{"compound": "WPd12", "space_group": "Im-3", "method": "DFT-r2SCAN", "unscreened Drude plasma energy [eV]": 2.33, "lowest plasmon energy ħω_pl [eV]": 9.47, "Q_LSP (−ε′/ε″) at 633 nm": 0.07, "solar-weighted absorptance of an optically thick sample [%]": 37, "visible light transmittance of a 10 nm film [%]": 17, "absorptive part ε2 of the interband dielectric function averaged from 800 to 2500 nm": 51}
{"compound": "Y₂MgSnC", "space_group": "P4/mmm", "method": "DFT-r2SCAN", "unscreened Drude plasma energy [eV]": 1.91, "lowest principal unscreened plasma frequency [eV]": 1.81, "lowest plasmon energy ħω_pl [eV]": 12.27, "solar-weighted absorptance of an optically thick sample [%]": 55, "visible light transmittance of a 10 nm film [%]": 25, "hyperbolic spectral bandwidth Δ(ħω) [eV]": 0.00}
{"compound": "Ti₂Au₂In", "space_group": "P4/mbm", "method": "DFT-r2SCAN", "unscreened Drude plasma energy [eV]": 2.59, "lowest principal unscreened plasma frequency [eV]": 1.97, "lowest plasmon energy ħω_pl [eV]": 12.62, "solar-weighted absorptance of an optically thick sample [%]": 42, "visible light transmittance of a 10 nm film [%]": 20, "hyperbolic spectral bandwidth Δ(ħω) [eV]": 0.00}
{"compound": "Y₆MgZn", "space_group": "I4/mmm", "method": "DFT-r2SCAN", "unscreened Drude plasma energy [eV]": 2.34, "lowest principal unscreened plasma frequency [eV]": 0.98, "lowest plasmon energy ħω_pl [eV]": 12.24, "Q_LSP (−ε′/ε″) at 633 nm": 0.15, "solar-weighted absorptance of an optically thick sample [%]": 45, "visible light transmittance of a 10 nm film [%]": 33}
{"compound": "MnRhCuSn", "space_group": "F-43m", "method": "DFT-r2SCAN", "unscreened Drude plasma energy [eV]": 6.23, "lowest plasmon energy ħω_pl [eV]": 13.95, "solar-weighted absorptance of an optically thick sample [%]": 43, "visible light transmittance of a 10 nm film [%]": 36, "absorptive part ε2 of the interband dielectric function averaged from 800 to 2500 nm": 11}
{"compound": "CuAu₆Zn₅", "space_group": "Cmmm", "method": "DFT-r2SCAN", "unscreened Drude plasma energy [eV]": 9.00, "lowest principal unscreened plasma frequency [eV]": 8.84, "Q_LSP (−ε′/ε″) at 633 nm": 2.8, "solar-weighted absorptance of an optically thick sample [%]": 17, "visible light transmittance of a 10 nm film [%]": 42, "hyperbolic spectral bandwidth Δ(ħω) [eV]": 0.00}
{"compound": "Nb₂Ru₃In₂", "space_group": "R-3m", "method": "DFT-r2SCAN", "unscreened Drude plasma energy [eV]": 3.62, "lowest principal unscreened plasma frequency [eV]": 3.45, "lowest plasmon energy ħω_pl [eV]": 13.37, "solar-weighted absorptance of an optically thick sample [%]": 46, "visible light transmittance of a 10 nm film [%]": 19, "hyperbolic spectral bandwidth Δ(ħω) [eV]": 0.00}
{"compound": "LaNi₂GaAs", "space_group": "P4/nmm", "method": "DFT-r2SCAN", "unscreened Drude plasma energy [eV]": 4.17, "lowest principal unscreened plasma frequency [eV]": 3.39, "lowest plasmon energy ħω_pl [eV]": 14.48, "Q_LSP (−ε′/ε″) at 633 nm": 0.00, "solar-weighted absorptance of an optically thick sample [%]": 45, "visible light transmittance of a 10 nm film [%]": 36}